Calculated properties

Calculations on BaAg2Zn4 [I4/mmm] with r²SCAN yield a wavelength of the reflectance dip of 610 nm and a dip reflectance of 59 %.

With r2SCAN+rVV10, we obtain for ZrInBi [I4/mmm] a wavelength of the reflectance dip of 460 nm and a dip reflectance of 51 %.

With r²SCAN, we obtain for MgZrRh$_{2}$ [Fm$\bar{3}$m] a wavelength of the reflectance dip of 620 nm and a dip reflectance of 33 %.

With r2SCAN+rVV10, we obtain for Sr$_{2}$Sb$_{2}$Te [I4/mmm] a wavelength of the reflectance dip of 460 nm and a dip reflectance of 19 %.

With r²SCAN, we obtain for ZnRu5Hf2B2 [P4/mbm, no. 127] a wavelength of the reflectance dip of 660 nm and a dip reflectance of 44 %.

With r²SCAN, we obtain for Sc$_{2}$MoGa$_{5}$ [I4mm] a wavelength of the reflectance dip of 620 nm and a dip reflectance of 51 %.

With r²SCAN, we obtain for CoNi$_{4}$Ga$_{5}$ [P4/mmm] a wavelength of the reflectance dip of 600 nm and a dip reflectance of 40 %.

Calculations on Mg$_{5}$Ni [Pmma] with r²SCAN yield a wavelength of the reflectance dip of 660 nm and a dip reflectance of 73 %.

With r²SCAN, we obtain for TiCuSn [P6$_{3}$/mmc] a wavelength of the reflectance dip of 530 nm and a dip reflectance of 41 %.

With r²SCAN, we obtain for V$_{3}$Mn$_{2}$Rh [P4/mmm] a wavelength of the reflectance dip of 450 nm and a dip reflectance of 48 %.

Calculations on La$_{3}$Ti$_{2}$N$_{6}$ [I4/mmm] with r²SCAN yield a wavelength of the reflectance dip of 480 nm and a dip reflectance of 27 %.

Calculations on Sc$_{12}$Ni$_{6}$Te [Im$\bar{3}$] with r²SCAN yield a wavelength of the reflectance dip of 670 nm and a dip reflectance of 48 %.

With r²SCAN, we obtain for Sr2Cu4AuAs3 [P-4m2] a wavelength of the reflectance dip of 520 nm and a dip reflectance of 35 %.

Calculations on Sc$_{2}$ZrRh$_{3}$Si$_{3}$ [Amm2] with r²SCAN yield a wavelength of the reflectance dip of 500 nm and a dip reflectance of 46 %.

Calculations on Zr4C3P [P63/mmc] with r²SCAN yield a wavelength of the reflectance dip of 650 nm and a dip reflectance of 40 %.

With r²SCAN, we obtain for Rb$_{3}$NaPb$_{2}$F$_{9}$ [P$\bar{3}$m1] a wavelength of the reflectance dip of 510 nm and a dip reflectance of 3 %.

With r²SCAN, we obtain for Zr$_{2}$O [Pnnm] a wavelength of the reflectance dip of 450 nm and a dip reflectance of 43 %.

Calculations on YScPd14 [P4/mmm] with r²SCAN yield a wavelength of the reflectance dip of 550 nm and a dip reflectance of 52 %.

Calculations on ScCuIn$_{2}$ [Cmcm] with r²SCAN yield a wavelength of the reflectance dip of 480 nm and a dip reflectance of 49 %.

With r²SCAN, we obtain for LiAuAl [P6$_{3}$/mmc] a wavelength of the reflectance dip of 420 nm and a dip reflectance of 58 %.

With r²SCAN, we obtain for V$_{3}$MoRu$_{2}$ [P4/mmm] a wavelength of the reflectance dip of 630 nm and a dip reflectance of 60 %.

With r²SCAN, we obtain for HoCoGa$_{5}$ [P4/mmm] a wavelength of the reflectance dip of 620 nm and a dip reflectance of 51 %.

With r²SCAN, we obtain for BaZn$_{3}$Al$_{3}$ [P2$_{1}$/m] a wavelength of the reflectance dip of 680 nm and a dip reflectance of 65 %.

Calculations on Pd$_{2}$InBi [P4/mmm] with r²SCAN yield a wavelength of the reflectance dip of 690 nm and a dip reflectance of 55 %.